Simulation summary

the RhCu12Ga3 (114) surface in P4/mmm (slab: large) was studied in RPBE, where its adsorption energy of H by RPBE equals -0.41 eV, its adsorption energy of CH3 by RPBE equals 1.05 eV and its adsorption energy of H less that of CH3 by RPBE equals -1.46 eV.
B144O23S in P3m1 (nonmagnetic calculation) was studied in r²SCAN, where its volume equals 7.4 Å³ per atom.
the sulvanite-type Cu3TaTe4 (311) surface was studied in r²SCAN+rVV10 (remark: may be polar), where its surface energy equals 0.72 J/m².
Within r²SCAN+rVV10, B3 BeTe (face: (1 0 0)) is found to have a mean surface energy of the equilibrium shape of 0.59 J/m², a share of the equilibrium shape on its main form of face of 100 %, a flatness of the equilibrium shape of 1, an elongation of the equilibrium shape of 1, a sphericity of the equilibrium shape of 0.90 and a formation energy of a 5 nm particle of -0.352 eV per atom.
Within r²SCAN+U, LiBa8Mg2MnMo4O24 in I4/mmm is found to have a volume of 13.3 Å³ per atom.
When In2Se3 (phase not stated) is measured, the band gap is 1.25 eV (298 K). In2Se3 in P21/c was studied in r²SCAN+rVV10, where its calculated band gap equals 1.10 eV.
Within r²SCAN+U, Ba2MoO5 in Pna21 is found to have a static dielectric constant of 22.3.
SrPdBN in P4/nmm was studied in r²SCAN, where its formation energy equals -0.99 eV per atom.